Computed values

Crystal; Case; Method; C-H distance in the transition state (breaking bond) [Å]; H-O distance in the transition state (forming bond) [Å]; Magnitude of the transition state's imaginary frequency (rigid slab) [cm-1]; Net Bader charge on the adsorbate in the transition state [e]; Zero-point correction to the forward barrier [eV]
the reaction Ir(Me-amd)* + O* → Ir(CH3NC(CH3)NCH2)* + OH* on Ir(111); Me-amd: N,N'-dimethylacetamidinate; rev-vdW-DF2; 1.54; 1.11; 681; -0.28; -0.17